r²SCAN gives a-Co-Fe-B-Nb (28 at.% Fe, 27 at.% B and 15 at.% Nb, balance Co) (remark: a learned potential made the glass) a mass density ρm of 7.837 g/cm³, an average atomic coordination of 11.9, a bond length averaged over all bonds of 2.463 Å and a formation energy of -0.0762 eV per atom. r²SCAN+rVV10 gives non-crystalline Te-Ge-Sb (31 at.% Ge and 15 at.% Sb, balance Te) (remark: a learned potential made the glass) a mass density ρm of 5.621 g/cm³, a tensile modulus of 25.6 GPa, an average atomic coordination of 2.89, a bond length averaged over all bonds of 2.782 Å and a formation energy of 0.0458 eV per atom. r²SCAN+rVV10 gives non-crystalline Si₂₇.₃Zr₉.₁Ba₅O₁₉.₉N₃₈.₇ (remark: a learned potential made the glass) a mass density ρm of 3.940 g/cm³, a tensile modulus of 135 GPa, a mean cation coordination number of 4.82, a bond length averaged over all bonds of 2.073 Å and a formation energy of -1.88 eV per atom. r²SCAN+rVV10 predicts that non-crystalline hafnium silicon tantalum oxide (Hf₀.₆₆Si₀.₂₂Ta₀.₁₂O₂.₀₆) (remark: a learned potential made the glass) has a mass density ρm of 7.567 g/cm³, a tensile modulus of 115 GPa, a mean cation coordination number of 5.71, a bond length averaged over all bonds of 2.013 Å and a formation energy of -3.44 eV per atom. r²SCAN+rVV10 gives non-crystalline Se-Te-Ge (45 at.% Te and 6 at.% Ge, balance Se) (remark: a learned potential made the glass) a mass density ρm of 5.040 g/cm³, a tensile modulus of 16.7 GPa, an average atomic coordination of 2.30, a bond length averaged over all bonds of 2.598 Å and a formation energy of 0.0561 eV per atom. r²SCAN+rVV10 predicts that non-crystalline Si₂₁.₂Sr₈.₄Y₇.₆Ca₂.₈O₄₉.₈N₁₀.₂ (remark: a learned potential made the glass) has a mass density ρm of 3.660 g/cm³, a tensile modulus of 79.7 GPa, a mean cation coordination number of 5.24, a bond length averaged over all bonds of 2.147 Å and a formation energy of -2.95 eV per atom. r²SCAN+rVV10 predicts that non-crystalline tantalum zirconium hafnium titanium oxide (Ta₀.₄Zr₀.₃Hf₀.₁₈Ti₀.₁₂O₂.₂) (remark: a learned potential made the glass) has a mass density ρm of 7.138 g/cm³, a tensile modulus of 122 GPa, a mean cation coordination number of 6.23, a bond length averaged over all bonds of 2.055 Å and a formation energy of -3.37 eV per atom. r²SCAN+rVV10 gives non-crystalline titanium tantalum oxide (Ti₀.₆₅Ta₀.₃₅O₂.₁₇₅) (remark: a learned potential made the glass) a mass density ρm of 5.526 g/cm³, a tensile modulus of 103 GPa, a mean cation coordination number of 5.68, a bond length averaged over all bonds of 1.951 Å and a formation energy of -3.19 eV per atom.